DFT results

formula; case; functional; remark; binding energy to the surface (negative if bound) [eV]
ZnEt2 adsorbed on amorphous Al2O3 with 7.2 OH per nm²; adsorbed without dissociation, 0.45/nm²; HSE06-D3//r2SCAN+rVV10; "not checked against measurements; one small patch, and a learned potential made the glass; the surface is metastable, as it has a lower form; at best metastable, as a reacted form is lower in r2SCAN+rVV10"; -1.13
ZnEt2 adsorbed on amorphous SiO2 with 2.1 OSiMe3 and 2.1 OH per nm²; adsorbed without dissociation, 0.69/nm²; HSE06-D3//r2SCAN+rVV10; "not checked against measurements; one small patch, and a learned potential made the glass; the surface is metastable, as it has a lower form"; -0.89
SiH2(NEt2)2 adsorbed on Si(100)-(2×1), with one OH and one H on each dimer, and every OH on the same side of the row; adsorbed without dissociation, 0.42/nm²; RPBE-D3//r2SCAN+rVV10; not checked against measurements; -0.74
SiCl4 adsorbed on hydroxylated monoclinic HfO2(-111), with 2.3 terminal OH, 2.3 bridging OH and 2.3 H2O per nm²; coverage 0.76 per nm², intact; ωB97M-V//r2SCAN+rVV10; "not checked against measurements; at best metastable, as a reacted form is lower in r2SCAN+rVV10; a bond of the surface opens"; -1.60